[DFT-PBE] ordered CoGe0.125Si0.875 (space group R3): a-axis length = 6.293 Å, lattice constant c = 15.48 Å, crystallographic density Dx = 6.951 g/cm3, mean nearest-neighbour (NN) spacing = 2.319 Å